DFT results

According to GGA-PBEsol, ZrNbGe₂Sb₂ (P4mm) (under biaxial strain of -1% in the (001) plane) has an average volume per atom of 19.3 Å3/atom.

At the DD-RSH-CAM level, BaInSiH (P3m1) (in the unit cell of BaInGeH) shows a calculated E_gap of 0.87 eV.

According to r²SCAN, KNaCu2Se2 (P-3m1) has a ΔE_f of -0.77 eV atom⁻¹.

At the BEEF-vdW level, NbNi₄Al₅ (P4/mmm) shows a ΔE_f of -0.61 eV atom⁻¹.

At the PBEsol+DMFT level, Zr₂Ru₃GeSi₃ (Amm2) shows a largest screened d-shell local moment in the paramagnetic phase of 0.078 μ_B, a maximum short-time (τ = 0) d-shell moment of 1.485 μ_B and an effective mass enhancement of 1.095.

According to GGA-PBEsol, MgCdSe2 (P4/mmm) (remark: without LO-TO splitting) has a highest Γ-point phonon frequency of 183 cm⁻¹.

At the MACE-MPA-0 (machine-learned potential) level, titanium(IV) oxide-B ([001], [010] shear strain component = +1.5%) shows an energy difference ΔE with respect to the unstrained lattice of 0.551 meV/atom and a stress in shear of 0.959 GPa.

At the GGA-PBEsol level, Cs₂AuCdI (P4/nmm) shows a density of states within about 0.2 eV of the Fermi energy of 0.287 states/eV per atom.